Calculated properties

magnesium titanium iridium boride Mg2TiIr5B2 (No. 127) by a learned potential, Reuss's bound at 300 K, on a structure that the potential relaxed and DFT didn't => MLFF Reuss bound on the bulk modulus at T = 300 K 226 GPa
dysprosium nickel arsenide Dy2NiAs2 (No. 166) by PET-OMat, Reuss's bound at 300 K (on a structure that the potential relaxed and DFT didn't) => MLFF Reuss bound on the bulk modulus at T = 300 K 89 GPa
lithium uranium fluoride Li2UF6 (No. 150) by PET-OMat, Reuss's bound at 300 K (on a structure that the potential relaxed and DFT didn't) => MLFF Reuss bound on the bulk modulus at T = 300 K 44 GPa
magnesium nickel boride MgNi3B (No. 221) by PET-OMat, Reuss's bound at 300 K (on a structure that the potential relaxed and DFT didn't) => MLFF Reuss bound on the bulk modulus at T = 300 K 147 GPa